Simulation summary

At the DFT (r2SCAN) level, ruthenium monosilicide [Pm-3m] (in uniaxial strain normal to (100), lateral lattice held) (remark: run without spin, though a magnetic state lies lower at the highest stress; past the first instability in r2SCAN) shows a volumetric strain at a tensile strain of 48% of 48.0 % and a volumetric strain at a tensile strain of 51% of 51.0 %.
According to DFT (r2SCAN), an ordered alloy with Ru on 1 of 16 Cu sites in Cu [Fm-3m] (neutral Cu15Ru cell of symmetry Im-3m, in tension along [110], other stresses relaxed) (remark: run without spin, though a magnetic state lies lower at the highest stress) has a volumetric strain at a tensile strain of 1% of 0.3 %, a volumetric strain at a tensile strain of 2.5% of 0.7 %, a volumetric strain at a tensile strain of 5% of 1.2 %, a volumetric strain at a tensile strain of 6.2% of 1.3 %, a volumetric strain at a tensile strain of 6.8% of 1.4 % and a volumetric strain at a tensile strain of 7.5% of 1.4 %.